Calculated properties

* LiCaSb [F-43m]: r2SCAN+rVV10 computed bandgap 1.0 eV
* Li2SnSe3 [Cc, monoclinic]: DD-r2SCANH with spin-orbit coupling computed bandgap 2.7 eV
* Rb2Sn2O3 [R-3m]: HSE06 computed bandgap 1.7 eV
* Ta2OsAl3 [P63/mmc]: r2SCAN computed bandgap 0.0 eV
* zircon (ZrSiO4): DD-RSH-CAM with spin-orbit coupling computed bandgap 8.1 eV; vs measured: band gap = 6.5 eV (body-centred tetragonal, approximate)
* Ag4Ta7(PF6)F42 [P1]: HSE06 computed bandgap 3.1 eV
* Gd2MgPtO6 [P21/c]: HSE06 computed bandgap 3.9 eV
* GdNi2Ga [Pnma, orthorhombic]: r2SCAN computed bandgap 0.0 eV
* AgIn2SbTe2 [I-4m2, tetragonal]: HSE06 computed bandgap 0.5 eV
* Th3GeO8 [I-42m, tetragonal]: r2SCAN computed bandgap 4.6 eV
* hafnon (HfSiO4): an optimally tuned hybrid with spin-orbit coupling computed bandgap 8.6 eV; vs measured: HfSiO4 (amorphous): band gap = 6.0 eV
* Lu2CTe [P63/mmc]: r2SCAN+rVV10 computed bandgap 0.0 eV